vacuum-separated HfO$_2$ (101) slab containing 8 cation planes and constructed from the non-centrosymmetric orthorhombic structure (space group Pca2_1), polarization along c, HF adsorbed on both sides, 1 per side per 36 Å² surface cell
functional: r²SCAN+rVV10
remark: not checked against measurements
mean cation Bader charge in cation layer 7 (counted from the polarization's positive face): 2.65 e
mean cation Bader charge in cation layer 8 (counted from the polarization's positive face): 2.65 e

unsupported (0001) nanosheet of 10 cation layers taken from the wurtzite polymorph of AlN (P6_3mc), 2×2 cell, with 1 × (N³⁻ added on the positive face and N³⁻ taken off on the negative face) per 33 Å² cell
functional: r²SCAN+rVV10
remark: not checked against measurements
mean cation Bader charge in cation layer 7 (counted from the polarization's positive face): 2.42 e
mean cation Bader charge in cation layer 8 (counted from the polarization's positive face): 2.42 e
mean cation Bader charge in cation layer 9 (counted from the polarization's positive face): 2.42 e
mean cation Bader charge in cation layer 10 (counted from the polarization's positive face): 2.29 e

vacuum-separated ZrO$_2$ (110) slab containing 8 cation planes and constructed from the non-centrosymmetric orthorhombic structure (space group Pca2_1), polar axis ∥ c, surface O-to-F exchange (2 F per O) at a coverage of 3 exchanged O per 37 Å² on each face
functional: r²SCAN+rVV10
remark: not checked against measurements; it may have no barrier to the lower form; only metastable
mean cation Bader charge in cation layer 7 (counted from the face with the higher vacuum level): 2.71 e
mean cation Bader charge in cation layer 8 (counted from the face with the higher vacuum level): 2.76 e

freestanding Hf$_{0.5}$Zr$_{0.5}$O$_2$ membrane with (011) faces and 8 cation layers, derived from the monoclinic P21/c polymorph, Hf and Zr ordered in alternating planes, 1 × (O → 2 F) per face per 38 Å² surface cell
functional: r²SCAN+rVV10
remark: not checked against measurements
mean cation Bader charge in cation layer 7 (counted from the face with the higher vacuum level): 2.67 e
mean cation Bader charge in cation layer 8 (counted from the face with the higher vacuum level): 2.67 e

unsupported (0001) nanosheet of 10 cation layers taken from the wurtzite polymorph of ZnO (P6_3mc), clean surface
functional: r²SCAN+rVV10
remark: not checked against measurements; the relaxation didn't fully converge
mean cation Bader charge in cation layer 7 (counted from the polarization's positive face): 1.27 e
mean cation Bader charge in cation layer 8 (counted from the polarization's positive face): 1.27 e
mean cation Bader charge in cation layer 9 (counted from the polarization's positive face): 1.29 e
mean cation Bader charge in cation layer 10 (counted from the polarization's positive face): 1.35 e

a free-standing (210) film of 16 cation layers cut from rock salt (Fm-3m) MgO, 2×1 cell, with 4 H2O taken up on each face per 39 Å² cell
functional: r²SCAN+rVV10
remark: not checked against measurements
mean cation Bader charge in cation layer 7 (counted from the surface, mean of both faces): 1.67 e
mean cation Bader charge in cation layer 8 (counted from the surface, mean of both faces): 1.67 e